Relaxed structures from a DFT study of interstitial O near the interface of amorphous HfO2 on amorphous In2O3

They can include metastable forms and reference structures, such as a clean host or a free molecule. Learned potentials proposed many of the starting structures, and made any amorphous part.

A periodic cell (Hf40In52O159, charge -2), relaxed in r2SCAN:
251
Lattice="11 0 0 0 11 0 0 0 26.2338" pbc="T T T"
O 10.89 9.491 0.014
O 9.529 7.145 0.25
Hf 7.712 8.149 0.202
O 5.889 9.48 0.182
Hf 5.511 5.536 0.316
O 0.002 4.587 0.399
In 9.851 0.241 0.638
O 1.072 0.842 0.564
O 3.859 6.534 0.577
O 7.742 0.855 0.739
In 1.795 5.737 0.657
O 2.722 3.701 0.991
O 2.826 9.688 1.116
In 5.732 0.348 1.365
In 0.765 2.926 1.414
In 4.395 8.356 1.548
O 3.787 1.295 1.589
O 6.453 7.227 1.638
O 8.657 9.323 1.665
O 9.89 2.004 1.883
In 10.708 8.348 1.923
In 7.914 2.91 2.049
O 5.586 4.605 2.074
O 1.503 7.301 2.122
In 2.125 0.165 2.454
O 6.112 1.983 2.647
In 4.192 3.081 2.708
O 1.023 4.793 2.884
O 8.266 4.824 2.886
O 5.495 9.973 3.016
O 0.194 10.209 3.055
O 1.366 1.979 3.269
In 7.434 9.194 3.313
In 6.491 5.948 3.446
O 4.256 7.443 3.478
In 10.14 5.34 3.604
O 10.034 7.457 3.743
In 2.339 6.464 3.835
In 10.262 1.472 3.911
O 8.234 2.12 4.114
O 3.49 4.53 4.161
O 7.176 7.588 4.489
O 2.665 10.607 4.501
In 6.339 1.046 4.635
O 4.362 2.058 4.656
O 10.437 3.453 4.721
In 1.576 3.617 4.67
O 7.873 10.521 4.835
In 4.203 9.067 4.864
In 0.796 9.652 5.056
O 2.215 8.082 5.304
O 6.449 5.036 5.396
In 8.324 3.616 5.62
O 1.3 5.594 5.596
In 8.969 7.53 5.643
O 10.663 0.493 5.67
O 9.27 5.51 5.68
In 4.785 3.798 5.831
O 5.105 10.706 6.026
In 3.25 0.887 6.19
O 6.698 2.437 6.268
O 1.818 2.512 6.407
O 10.345 8.934 6.439
In 8.931 10.561 6.631
O 4.614 8.021 6.671
In 2.665 6.779 7.036
In 10.803 5.001 7.069
In 6.033 6.442 7.143
O 4.225 5.314 7.191
O 7.614 7.987 7.166
O 4.217 2.452 7.444
O 9.676 3.165 7.416
In 0.33 1.57 7.533
O 1.881 10.868 7.611
In 5.711 9.442 7.922
In 6.035 1.55 8.018
O 7.373 10.858 8.011
O 1.644 5.029 8.168
O 10.152 6.543 8.318
O 10.062 0.138 8.352
O 7.343 5.271 8.548
O 1.718 7.765 8.588
In 0.314 9.286 8.555
In 2.934 3.522 8.676
O 4.714 0.131 8.859
In 8.277 7.232 9.081
O 5.925 7.683 9.08
O 1.446 2.106 9.347
In 8.732 3.545 9.352
O 6.82 2.613 9.559
O 9.526 8.911 9.648
In 2.634 0.191 9.702
In 0.793 6.098 9.74
O 10.485 4.394 9.969
In 8.579 10.837 9.987
O 4.122 4.275 10.124
In 6.105 4.611 10.148
O 1.06 10.027 10.48
O 9.34 1.804 10.677
O 6.732 9.94 10.691
In 5.27 0.4 11.033
O 3.869 9.768 10.96
In 0.326 2.855 11.085
O 3.362 7.127 11.141
In 5.335 8.094 11.075
O 3.519 1.521 11.169
O 8.044 7.288 11.154
O 7.846 4.311 11.369
O 0.508 7.156 11.474
O 1.666 4.602 11.556
O 5.725 6.002 11.713
In 2.144 8.671 11.701
In 9.765 8.291 11.761
In 3.671 5.291 11.966
O 9.011 10.263 12.064
O 6.642 1.063 12.44
In 8.156 2.539 12.394
O 0.933 1.565 12.741
In 7.647 5.973 12.709
O 10.232 3.668 12.894
In 0.216 5.502 12.912
In 2.996 2.261 13.046
O 4.478 3.671 13.147
In 10.503 0.023 13.239
O 5.786 8.635 13.164
In 7.206 10.169 13.218
O 0.18 9.074 13.348
O 9.527 6.817 13.423
O 3.042 8.874 13.609
O 9.225 1.548 13.986
O 7.157 3.405 14.17
O 1.633 3.861 14.243
O 4.014 6.024 14.21
O 3.63 0.932 14.538
Hf 0.096 2.643 14.585
O 6.759 5.973 14.594
O 0.777 6.382 14.746
Hf 4.516 8.029 14.709
O 8.66 9.205 14.711
Hf 5.406 4.296 14.819
In 2.198 10.349 14.764
O 6.872 0.325 15.144
O 0.49 0.53 15.13
Hf 10.43 8.006 15.076
Hf 2.428 5.479 15.525
Hf 7.92 2.175 15.607
O 9.664 3.616 15.654
O 1.176 8.792 15.756
O 6.149 8.386 15.871
O 3.593 3.822 15.955
O 3.823 9.73 16.082
Hf 4.894 0.58 16.161
O 5.888 2.573 16.282
O 9.241 6.512 16.293
Hf 7.158 6.813 16.444
O 3.33 7.147 16.357
Hf 8.059 10.048 16.475
O 9.123 0.807 16.581
O 0.871 2.434 16.619
O 5.702 5.342 16.723
O 10.041 9.393 16.901
Hf 9.397 4.716 17.29
Hf 0.078 0.726 17.365
O 1.734 5.04 17.381
Hf 2.279 8.512 17.382
O 8.033 3.211 17.479
O 6.214 10.681 17.467
O 3.646 1.145 17.609
Hf 2.562 3.101 17.642
O 7.842 8.351 17.775
O 1.511 10.395 17.899
Hf 6.235 3.959 18.004
O 0.663 7.48 18.167
O 7.651 5.593 18.255
O 4.396 3.409 18.569
O 10.606 4.434 18.804
Hf 9.907 8.603 18.782
O 8.459 10.375 18.818
O 10.089 1.526 19.03
O 1.504 1.654 18.967
Hf 6.56 9.66 19.116
O 3.178 9.018 19.221
Hf 2.919 0.137 19.366
Hf 1.208 5.811 19.376
O 5.84 7.818 19.392
O 2.127 3.876 19.645
O 3.157 6.237 19.594
O 9.09 7.148 19.895
O 4.964 10.721 19.903
Hf 0.245 2.903 20.125
O 6.136 4.445 20.089
Hf 7.159 6.378 20.204
O 10.492 9.856 20.243
Hf 8.947 0.574 20.417
Hf 4.086 3.65 20.529
Hf 4.034 7.641 20.529
O 7.209 1.774 20.587
O 0.545 7.379 20.695
O 3.662 1.686 20.797
O 7.179 10.217 21.057
O 0.291 4.887 21.201
O 1.931 10.727 21.214
O 9.589 2.462 21.332
O 8.43 5.111 21.3
Hf 5.626 0.754 21.532
O 5.497 6.619 21.531
Hf 0.855 9.073 21.734
Hf 7.451 3.46 21.825
Hf 9.91 6.507 21.839
O 1.093 2.447 22
O 3.201 4.706 21.991
O 7.818 7.578 21.973
O 2.804 8.027 22.073
O 5.378 2.827 22.151
O 9.338 0.096 22.364
O 10.024 8.502 22.642
O 4.264 10.902 22.724
Hf 2.483 1.041 22.821
Hf 8.052 9.535 22.87
Hf 1.322 4.426 23.035
O 6.477 4.745 23.212
Hf 10.242 1.761 23.277
O 0.624 6.422 23.255
Hf 6.542 6.764 23.385
O 6.796 0.284 23.513
O 8.217 2.723 23.492
Hf 4.451 4.385 23.622
O 6.173 8.794 23.618
O 0.825 0.571 23.817
O 2.999 2.805 23.819
O 1.167 9.009 23.827
O 9.166 6.268 23.884
O 10.749 3.632 24.01
O 4.61 6.41 24.029
Hf 2.648 7.289 24.036
O 2.521 5.215 24.5
Hf 5.054 10.277 24.535
Hf 10.484 7.854 24.69
O 8.593 8.997 24.789
O 3.154 0.416 24.869
O 3.54 8.906 24.898
O 9.382 1.085 25.012
Hf 7.458 1.744 25.104
In 9.404 4.755 25.337
O 6.91 6.532 25.44
O 4.972 3.893 25.523
O 5.496 1.134 25.567
O 1.295 7.365 25.624
Hf 1.81 10.065 25.57
In 3.543 2.242 25.88
O 7.878 3.549 26.162

A periodic cell (Hf40In52O159), relaxed in r2SCAN:
251
Lattice="11 0 0 0 11 0 0 0 26.2338" pbc="T T T"
O 10.886 9.495 0.015
O 9.528 7.143 0.25
Hf 7.722 8.148 0.206
Hf 5.615 5.471 0.338
O 5.846 9.465 0.254
O 0.001 4.59 0.425
In 1.829 5.706 0.546
O 3.924 6.443 0.526
In 9.841 0.241 0.614
O 1.077 0.83 0.57
O 7.736 0.883 0.738
O 2.73 3.686 0.996
O 2.806 9.667 1.113
In 5.737 0.34 1.387
In 0.776 2.921 1.426
In 4.334 8.285 1.411
O 3.788 1.27 1.592
O 6.541 7.174 1.647
O 8.681 9.342 1.657
O 9.921 1.988 1.873
In 10.734 8.32 1.897
In 7.938 2.854 2.043
O 5.586 4.601 2.117
O 1.521 7.235 2.071
In 2.137 0.142 2.446
O 6.103 2.014 2.634
In 4.19 3.064 2.701
O 1.029 4.745 2.912
O 8.246 4.684 3.097
O 0.217 10.171 3.077
O 5.651 10.137 3.202
O 1.389 1.942 3.29
In 7.516 9.144 3.327
O 4.283 7.464 3.38
In 6.481 5.934 3.468
In 10.164 5.321 3.62
O 10.006 7.435 3.72
In 2.37 6.413 3.777
In 10.305 1.384 3.892
O 8.266 1.935 4.059
O 3.505 4.498 4.188
In 6.356 0.912 4.537
O 7.159 7.563 4.519
O 2.716 10.525 4.473
O 4.353 1.98 4.633
O 10.427 3.384 4.728
In 1.57 3.588 4.68
In 4.265 9.009 4.838
O 7.92 10.391 4.933
In 0.836 9.576 5.05
O 2.265 8.01 5.265
O 6.417 4.993 5.419
In 8.316 3.559 5.452
O 1.265 5.562 5.582
O 10.733 0.441 5.681
O 9.254 5.462 5.692
In 8.965 7.489 5.653
In 4.81 3.685 5.812
In 3.225 0.844 6.1
O 5.146 10.663 6.118
O 6.706 2.371 6.169
O 1.85 2.53 6.446
O 10.388 8.855 6.453
O 4.649 7.867 6.615
In 9.019 10.524 6.651
In 2.643 6.667 6.972
In 10.757 4.909 7.066
In 6.036 6.288 7.156
O 7.604 7.853 7.204
O 4.194 5.144 7.26
O 9.647 3.045 7.399
In 0.348 1.535 7.521
O 4.237 2.29 7.452
O 1.91 10.85 7.517
In 6.032 1.295 7.788
In 5.787 9.259 7.845
O 7.445 10.723 8.07
O 1.585 4.954 8.153
O 10.122 6.494 8.305
O 10.164 0.03 8.388
In 2.985 3.542 8.543
O 1.732 7.623 8.546
In 0.34 9.137 8.542
O 7.295 5.096 8.593
O 4.738 10.862 8.911
In 8.28 7.107 9.108
O 5.943 7.567 9.099
In 8.682 3.414 9.303
O 1.528 2.077 9.373
In 2.682 0.218 9.509
O 6.654 2.33 9.522
In 0.742 6.033 9.73
O 9.563 8.802 9.726
O 10.436 4.331 9.886
In 8.697 10.746 10.011
O 4.044 4.053 10.233
In 6.029 4.428 10.165
O 1.391 9.839 10.302
O 9.353 1.76 10.616
In 5.676 0.719 10.71
O 6.707 9.915 10.8
In 0.369 2.898 11.029
In 5.664 7.942 11.149
O 3.702 0.95 11.216
O 7.903 7.23 11.197
O 3.543 7.395 11.233
O 7.821 4.191 11.283
O 1.648 4.725 11.505
O 0.44 7.117 11.461
O 5.718 5.846 11.716
In 9.647 8.208 11.855
In 1.961 8.589 11.851
In 3.633 5.403 11.955
O 8.978 10.248 12.104
In 8.29 2.525 12.409
O 6.653 1.193 12.454
O 1.171 0.317 12.72
O 1.268 1.795 12.813
O 10.274 3.595 12.808
In 7.641 5.772 12.758
In 3.422 2.087 12.87
In 0.222 5.485 12.992
O 4.48 3.751 13.125
O 5.792 8.65 13.165
In 7.101 10.251 13.188
O 0.111 8.9 13.347
O 9.463 6.678 13.427
O 3.086 9.005 13.545
In 10.228 10.772 13.687
O 9.264 1.589 14.033
O 7.196 3.507 14.15
O 3.965 6.092 14.174
O 1.464 4.092 14.298
O 3.722 0.985 14.556
Hf 0.116 2.693 14.65
O 6.683 6.036 14.603
Hf 4.494 8.102 14.717
O 8.75 9.353 14.682
In 2.191 10.497 14.662
Hf 5.39 4.35 14.843
O 0.777 6.5 14.8
O 6.874 0.369 15.134
O 0.467 0.631 15.241
Hf 10.46 7.996 15.185
Hf 2.423 5.54 15.544
Hf 7.911 2.233 15.618
O 9.645 3.671 15.64
O 1.173 8.954 15.707
O 6.175 8.468 15.823
O 3.567 3.87 15.93
O 3.806 9.799 16.055
Hf 4.901 0.618 16.205
O 5.885 2.635 16.256
O 9.188 6.545 16.287
O 3.334 7.236 16.337
Hf 7.116 6.866 16.469
Hf 8.05 10.09 16.508
O 9.105 0.849 16.598
O 0.859 2.546 16.654
O 5.671 5.384 16.743
O 10.012 9.369 16.912
Hf 9.373 4.761 17.3
Hf 2.274 8.623 17.339
Hf 0.08 0.822 17.416
O 1.767 5.108 17.404
O 8.024 3.25 17.481
O 6.232 10.743 17.491
O 3.625 1.192 17.617
Hf 2.564 3.163 17.665
O 7.803 8.395 17.773
Hf 6.233 4.007 18.027
O 1.457 10.452 17.951
O 0.674 7.53 18.097
O 7.638 5.633 18.263
O 4.398 3.447 18.573
O 10.605 4.507 18.792
Hf 9.945 8.65 18.83
O 8.476 10.406 18.824
O 10.056 1.617 19.046
O 1.487 1.72 18.974
Hf 6.567 9.699 19.139
O 3.177 9.079 19.177
Hf 2.908 0.189 19.387
Hf 1.218 5.875 19.353
O 5.829 7.863 19.369
O 3.159 6.283 19.605
O 2.124 3.932 19.653
O 9.051 7.225 19.901
O 4.956 10.75 19.919
Hf 0.229 2.976 20.141
O 6.123 4.493 20.1
Hf 7.14 6.429 20.219
O 10.491 9.944 20.268
Hf 8.941 0.624 20.432
Hf 4.081 3.701 20.538
Hf 4.023 7.714 20.501
O 7.2 1.822 20.597
O 0.494 7.468 20.621
O 3.66 1.732 20.798
O 7.182 10.261 21.068
O 0.283 4.948 21.192
O 1.928 10.776 21.218
O 8.428 5.156 21.287
O 9.577 2.518 21.354
Hf 5.62 0.801 21.541
O 5.477 6.691 21.508
Hf 0.848 9.127 21.734
Hf 7.449 3.51 21.836
Hf 9.901 6.553 21.831
O 1.087 2.5 22
O 3.191 4.742 22.003
O 7.804 7.612 21.997
O 2.781 8.096 22.038
O 5.37 2.872 22.161
O 9.321 0.149 22.383
O 10.016 8.545 22.639
O 4.259 10.943 22.734
Hf 2.47 1.085 22.828
Hf 8.053 9.577 22.886
Hf 1.315 4.469 23.025
O 6.46 4.805 23.197
O 0.665 6.492 23.2
Hf 10.233 1.813 23.289
Hf 6.48 6.824 23.373
O 6.789 0.34 23.525
O 8.205 2.797 23.521
Hf 4.443 4.411 23.626
O 6.17 8.852 23.641
O 0.81 0.62 23.82
O 2.999 2.834 23.828
O 1.163 9.061 23.819
O 9.23 6.293 23.889
O 10.754 3.681 24.017
O 4.558 6.452 23.958
Hf 2.631 7.328 23.995
O 2.495 5.244 24.524
Hf 5.036 10.318 24.535
Hf 10.484 7.885 24.677
O 8.597 9.031 24.802
O 3.141 0.435 24.869
O 3.538 8.921 24.907
O 9.363 1.144 25.023
Hf 7.436 1.787 25.104
In 9.41 4.783 25.35
O 6.898 6.567 25.41
O 4.996 3.885 25.512
O 5.49 1.134 25.589
O 1.296 7.396 25.605
Hf 1.797 10.086 25.567
In 3.55 2.244 25.881
O 7.835 3.629 26.202

A periodic cell (Hf40In52O159), relaxed in r2SCAN:
251
Lattice="11 0 0 0 11 0 0 0 26.2338" pbc="T T T"
O 10.879 9.492 0.012
Hf 7.716 8.137 0.213
Hf 5.585 5.477 0.326
O 9.526 7.147 0.266
O 5.835 9.465 0.262
O 10.985 4.579 0.415
O 3.894 6.442 0.523
In 9.833 0.232 0.633
O 1.065 0.837 0.566
In 1.808 5.695 0.565
O 7.73 0.87 0.748
O 2.72 3.678 0.991
O 2.786 9.679 1.111
In 5.728 0.34 1.393
In 0.762 2.912 1.411
In 4.304 8.288 1.395
O 3.783 1.272 1.595
O 6.506 7.177 1.64
O 8.664 9.334 1.671
O 9.904 1.986 1.889
In 10.725 8.319 1.891
In 7.927 2.862 2.042
O 5.585 4.597 2.103
O 1.515 7.245 2.07
In 2.12 0.152 2.445
O 6.101 2.013 2.644
In 4.189 3.066 2.698
O 1.022 4.753 2.894
O 8.264 4.722 3.013
O 0.195 10.185 3.058
O 5.623 10.162 3.229
O 1.374 1.952 3.285
In 7.482 9.169 3.334
In 6.508 5.925 3.444
O 4.251 7.495 3.372
In 10.158 5.326 3.609
O 10.048 7.449 3.741
In 2.362 6.431 3.777
In 10.291 1.42 3.91
O 8.25 1.986 4.093
O 3.507 4.503 4.175
O 7.172 7.558 4.497
O 2.676 10.555 4.492
In 6.342 0.94 4.57
O 4.348 1.985 4.649
In 1.578 3.6 4.659
O 10.433 3.411 4.753
In 4.226 9.038 4.822
O 7.89 10.416 4.944
In 0.791 9.576 5.023
O 2.237 8.037 5.266
O 6.424 4.981 5.401
In 8.305 3.564 5.518
O 1.278 5.581 5.561
In 8.975 7.509 5.641
O 10.718 0.461 5.687
O 9.236 5.477 5.669
In 4.803 3.694 5.815
In 3.2 0.856 6.128
O 6.694 2.364 6.23
O 5.095 10.668 6.153
O 1.839 2.547 6.435
O 10.375 8.887 6.465
O 4.626 7.882 6.589
In 8.997 10.54 6.659
In 10.769 4.933 7.016
In 2.633 6.721 6.979
In 6.033 6.312 7.122
O 4.187 5.174 7.231
O 7.599 7.88 7.17
O 9.641 3.094 7.411
In 0.334 1.58 7.526
O 4.211 2.307 7.471
O 1.889 10.88 7.602
In 5.734 9.309 7.811
In 6.004 1.347 7.895
O 1.586 5.02 8.127
O 7.409 10.742 8.086
O 10.112 6.481 8.278
O 10.127 0.099 8.386
In 2.977 3.6 8.536
O 7.284 5.122 8.578
O 1.716 7.702 8.564
In 0.373 9.261 8.568
O 5.926 7.607 9.027
O 4.724 10.9 9.017
In 8.292 7.141 9.06
In 8.701 3.479 9.323
O 1.519 2.151 9.352
In 2.669 0.322 9.589
O 6.645 2.345 9.611
In 0.728 6.071 9.705
O 9.556 8.858 9.677
O 10.46 4.367 9.933
In 8.631 10.809 9.979
O 4.037 4.153 10.196
In 6.033 4.429 10.17
O 1.333 9.981 10.443
O 9.359 1.811 10.614
In 5.586 0.719 10.892
O 6.683 9.922 10.926
In 5.644 7.95 11.04
In 0.375 2.911 11.061
O 7.909 7.285 11.14
O 3.541 7.402 11.181
O 3.612 1.074 11.333
O 7.851 4.287 11.272
O 0.429 7.158 11.432
O 1.659 4.759 11.522
O 5.722 5.87 11.703
In 9.657 8.272 11.799
In 1.98 8.574 11.84
In 3.654 5.409 11.976
O 9.087 10.322 12.027
O 6.774 1.264 12.445
In 8.321 2.638 12.42
O 1.002 1.63 12.705
In 7.643 5.877 12.729
O 10.242 3.686 12.855
In 0.21 5.528 12.948
In 3.081 2.2 13.019
O 4.449 3.691 13.122
In 10.595 0.047 13.228
O 5.758 8.198 13.16
O 0.158 9.055 13.292
In 7.364 10.45 13.288
O 9.476 6.803 13.392
O 5.48 9.606 13.54
O 2.979 8.941 13.6
O 9.282 1.552 13.992
O 7.195 3.481 14.159
O 1.576 3.966 14.229
O 3.972 6.051 14.199
O 3.66 0.99 14.594
Hf 0.127 2.671 14.609
O 6.763 5.974 14.605
O 0.766 6.469 14.736
O 8.682 9.304 14.697
Hf 5.388 4.332 14.819
Hf 4.438 8.104 14.817
In 2.239 10.419 14.826
O 0.525 0.571 15.101
Hf 10.427 8.06 15.119
O 6.928 0.449 15.202
Hf 2.402 5.505 15.524
Hf 7.944 2.261 15.619
O 9.697 3.677 15.64
O 1.166 8.853 15.754
O 3.573 3.859 15.942
O 6.112 8.382 15.897
Hf 4.92 0.632 16.199
O 3.797 9.777 16.151
O 5.896 2.641 16.275
O 9.253 6.573 16.28
Hf 7.15 6.843 16.448
O 3.292 7.191 16.36
Hf 8.089 10.128 16.509
O 9.158 0.879 16.594
O 0.89 2.46 16.605
O 5.681 5.382 16.722
O 10.044 9.431 16.904
Hf 9.412 4.776 17.288
Hf 0.086 0.782 17.407
O 1.711 5.069 17.379
Hf 2.242 8.549 17.418
O 8.049 3.274 17.47
O 6.226 10.705 17.472
O 3.663 1.194 17.63
Hf 2.566 3.144 17.657
O 7.848 8.396 17.767
O 1.505 10.433 17.912
Hf 6.238 4.01 18.004
O 7.652 5.64 18.247
O 0.632 7.504 18.16
O 4.396 3.466 18.565
O 10.599 4.463 18.807
Hf 9.892 8.633 18.796
O 8.462 10.417 18.814
O 1.501 1.696 18.959
O 10.089 1.558 19.053
Hf 6.563 9.68 19.126
O 3.166 9.058 19.224
Hf 2.923 0.171 19.378
Hf 1.2 5.838 19.384
O 5.839 7.843 19.381
O 3.141 6.285 19.572
O 2.128 3.91 19.652
O 9.073 7.187 19.906
O 4.966 10.739 19.909
Hf 0.24 2.936 20.142
O 6.143 4.47 20.091
Hf 7.153 6.403 20.214
O 10.481 9.886 20.252
Hf 8.943 0.599 20.436
Hf 4.092 3.676 20.533
Hf 4.029 7.674 20.518
O 7.207 1.796 20.599
O 0.53 7.406 20.686
O 3.665 1.711 20.794
O 7.186 10.236 21.063
O 0.284 4.907 21.203
O 1.922 10.758 21.212
O 8.432 5.133 21.299
O 9.582 2.485 21.35
Hf 5.627 0.776 21.54
O 5.486 6.646 21.514
Hf 0.848 9.099 21.73
Hf 7.453 3.486 21.834
Hf 9.907 6.527 21.844
O 1.089 2.466 22.004
O 3.197 4.726 21.993
O 7.806 7.594 21.992
O 2.797 8.064 22.058
O 5.376 2.851 22.156
O 9.332 0.115 22.382
O 10.019 8.52 22.646
O 4.261 10.918 22.73
Hf 2.475 1.059 22.824
Hf 8.052 9.551 22.885
Hf 1.321 4.44 23.034
O 6.469 4.774 23.21
O 0.647 6.447 23.235
Hf 10.236 1.78 23.291
Hf 6.5 6.794 23.377
O 6.788 0.315 23.52
O 8.213 2.764 23.516
Hf 4.447 4.394 23.622
O 6.168 8.824 23.644
O 0.819 0.59 23.831
O 2.997 2.817 23.819
O 1.164 9.032 23.819
O 9.204 6.276 23.896
O 10.756 3.647 24.018
O 4.574 6.429 23.977
Hf 2.635 7.305 24.012
O 2.505 5.223 24.52
Hf 5.037 10.298 24.535
Hf 10.48 7.863 24.685
O 8.588 9.009 24.802
O 3.147 0.424 24.866
O 3.534 8.906 24.922
O 9.365 1.113 25.026
Hf 7.439 1.762 25.105
In 9.4 4.747 25.332
O 6.902 6.549 25.419
O 4.988 3.873 25.513
O 5.492 1.12 25.587
O 1.289 7.377 25.613
Hf 1.785 10.086 25.553
In 3.548 2.236 25.878
O 7.838 3.593 26.187

A periodic cell (Hf40In52O159), relaxed in r2SCAN:
251
Lattice="11 0 0 0 11 0 0 0 26.2338" pbc="T T T"
O 10.885 9.493 0.013
Hf 7.72 8.145 0.208
Hf 5.571 5.492 0.324
O 9.526 7.15 0.26
O 5.843 9.476 0.253
O 10.992 4.582 0.413
O 3.888 6.466 0.528
In 9.84 0.238 0.628
O 1.067 0.835 0.57
In 1.807 5.706 0.574
O 7.734 0.875 0.744
O 2.721 3.688 0.993
O 2.797 9.676 1.115
In 5.729 0.35 1.387
In 0.766 2.917 1.418
In 4.329 8.301 1.427
O 3.78 1.278 1.592
O 6.498 7.201 1.645
O 8.667 9.34 1.665
O 9.906 1.991 1.886
In 10.72 8.328 1.902
In 7.928 2.867 2.042
O 5.573 4.613 2.101
O 1.503 7.246 2.083
In 2.124 0.15 2.45
O 6.098 2.022 2.638
In 4.186 3.072 2.698
O 1.014 4.751 2.903
O 8.248 4.724 3.027
O 0.2 10.183 3.072
O 5.613 10.158 3.21
O 1.372 1.952 3.29
In 7.473 9.168 3.32
O 4.253 7.489 3.399
In 6.488 5.934 3.453
In 10.148 5.327 3.612
O 10.01 7.446 3.732
In 2.354 6.434 3.79
In 10.285 1.419 3.907
O 8.246 1.988 4.087
O 3.497 4.506 4.176
O 7.141 7.574 4.502
O 2.684 10.552 4.49
In 6.334 0.942 4.566
O 4.348 1.991 4.645
In 1.57 3.598 4.67
O 10.424 3.41 4.759
In 4.23 9.034 4.854
O 7.883 10.419 4.924
In 0.801 9.593 5.048
O 2.235 8.036 5.282
O 6.418 4.998 5.413
In 8.299 3.572 5.511
O 1.272 5.578 5.575
In 8.942 7.509 5.636
O 10.7 0.458 5.686
O 9.233 5.482 5.677
In 4.796 3.709 5.813
In 3.205 0.857 6.129
O 6.693 2.374 6.219
O 5.091 10.668 6.158
O 1.827 2.532 6.44
O 10.354 8.878 6.459
O 4.616 7.903 6.642
In 8.973 10.543 6.65
In 10.759 4.934 7.025
In 2.63 6.709 6.992
O 4.179 5.185 7.232
In 6.015 6.323 7.153
O 7.585 7.872 7.185
O 9.637 3.094 7.429
In 0.322 1.557 7.527
O 4.214 2.333 7.453
O 1.873 10.842 7.558
In 6.007 1.377 7.891
In 5.729 9.321 7.872
O 1.571 4.986 8.143
O 7.387 10.758 8.066
O 10.094 6.453 8.324
O 10.103 0.08 8.379
In 0.319 9.201 8.538
In 2.958 3.562 8.555
O 7.285 5.125 8.599
O 1.703 7.673 8.569
O 4.686 10.981 9.009
In 8.26 7.142 9.088
O 5.939 7.627 9.102
In 8.708 3.478 9.346
O 1.511 2.085 9.358
In 2.624 0.224 9.572
O 6.629 2.359 9.628
In 0.724 6.043 9.722
O 9.531 8.835 9.678
O 10.476 4.329 9.989
In 8.626 10.786 9.989
O 4.035 4.211 10.17
In 6.034 4.451 10.185
O 1.225 9.937 10.39
O 9.331 1.785 10.636
O 6.708 9.956 10.8
In 5.572 0.724 10.875
In 0.367 2.84 11.094
O 7.934 7.282 11.188
O 3.575 7.449 11.23
In 5.688 7.999 11.16
O 3.573 1.573 11.292
O 7.84 4.249 11.3
O 0.484 7.144 11.449
O 3.582 0.053 11.634
O 1.687 4.705 11.565
O 5.743 5.895 11.724
In 9.706 8.261 11.796
In 2.012 8.646 11.833
In 3.665 5.444 11.949
O 9.033 10.273 12.062
In 8.264 2.566 12.423
O 6.713 1.159 12.498
In 7.68 5.851 12.742
O 0.952 1.581 12.757
O 10.231 3.674 12.88
In 0.224 5.506 12.94
O 4.486 3.75 13.125
In 2.959 2.408 13.224
O 5.832 8.672 13.189
In 7.205 10.239 13.24
O 0.217 9.049 13.286
In 10.486 10.989 13.328
O 9.512 6.796 13.407
O 3.091 8.986 13.587
O 9.254 1.565 14.018
O 7.212 3.502 14.162
O 1.604 3.906 14.242
O 3.988 6.101 14.174
O 3.63 1.042 14.621
Hf 0.083 2.65 14.62
O 6.732 6.043 14.583
O 0.785 6.424 14.747
Hf 4.537 8.094 14.721
O 8.753 9.307 14.683
Hf 5.418 4.351 14.81
In 2.252 10.432 14.782
O 0.502 0.55 15.141
Hf 10.453 8.037 15.121
O 6.892 0.367 15.152
Hf 2.444 5.537 15.54
Hf 7.924 2.224 15.62
O 9.669 3.659 15.653
O 1.202 8.845 15.721
O 3.594 3.871 15.921
O 6.195 8.453 15.852
O 3.865 9.775 16.07
Hf 4.922 0.631 16.197
O 5.899 2.629 16.256
O 9.245 6.556 16.274
O 3.354 7.199 16.352
Hf 7.163 6.861 16.452
Hf 8.086 10.09 16.488
O 9.137 0.856 16.589
O 0.882 2.462 16.61
O 5.705 5.39 16.715
O 10.06 9.409 16.905
Hf 9.396 4.759 17.297
Hf 0.088 0.767 17.4
O 1.75 5.075 17.379
Hf 2.276 8.549 17.385
O 8.037 3.251 17.479
O 6.252 10.737 17.485
O 3.671 1.189 17.636
Hf 2.569 3.135 17.65
O 7.855 8.387 17.768
O 1.532 10.434 17.881
Hf 6.241 4.01 18.005
O 0.671 7.505 18.137
O 7.659 5.635 18.249
O 4.398 3.469 18.553
O 10.614 4.468 18.792
Hf 9.923 8.633 18.806
O 8.486 10.398 18.819
O 10.088 1.566 19.041
O 1.503 1.687 18.955
Hf 6.578 9.687 19.125
O 3.179 9.054 19.203
Hf 2.931 0.167 19.376
Hf 1.217 5.842 19.375
O 5.847 7.847 19.371
O 2.132 3.904 19.64
O 3.159 6.274 19.586
O 9.075 7.194 19.902
O 4.97 10.727 19.915
Hf 0.245 2.937 20.134
O 6.142 4.475 20.085
Hf 7.157 6.41 20.215
O 10.511 9.901 20.245
Hf 8.949 0.605 20.429
Hf 4.096 3.679 20.526
Hf 4.038 7.682 20.513
O 7.212 1.8 20.594
O 0.527 7.419 20.661
O 3.676 1.713 20.783
O 7.194 10.241 21.06
O 0.294 4.915 21.191
O 1.938 10.756 21.212
O 9.589 2.491 21.343
O 8.438 5.136 21.292
Hf 5.631 0.78 21.538
O 5.493 6.658 21.513
Hf 0.86 9.101 21.73
Hf 7.458 3.489 21.831
Hf 9.912 6.532 21.838
O 1.097 2.47 21.996
O 3.203 4.724 21.988
O 7.813 7.597 21.989
O 2.8 8.066 22.052
O 5.381 2.855 22.151
O 9.338 0.12 22.374
O 10.025 8.525 22.639
O 4.266 10.928 22.731
Hf 2.479 1.063 22.825
Hf 8.057 9.558 22.881
Hf 1.326 4.446 23.026
O 6.474 4.78 23.203
O 0.653 6.456 23.221
Hf 10.24 1.786 23.286
Hf 6.508 6.799 23.38
O 6.795 0.318 23.516
O 8.217 2.767 23.51
Hf 4.452 4.397 23.617
O 6.174 8.829 23.64
O 0.822 0.596 23.825
O 3.003 2.821 23.818
O 1.169 9.036 23.82
O 9.209 6.282 23.892
O 10.76 3.655 24.01
O 4.581 6.432 23.978
Hf 2.641 7.309 24.011
O 2.51 5.228 24.512
Hf 5.042 10.303 24.536
Hf 10.484 7.87 24.683
O 8.594 9.015 24.798
O 3.148 0.427 24.869
O 3.539 8.912 24.913
O 9.37 1.116 25.02
Hf 7.445 1.768 25.103
In 9.406 4.756 25.332
O 6.903 6.553 25.424
O 4.987 3.884 25.513
O 5.495 1.131 25.581
O 1.292 7.379 25.609
Hf 1.795 10.083 25.561
In 3.548 2.243 25.877
O 7.849 3.594 26.183
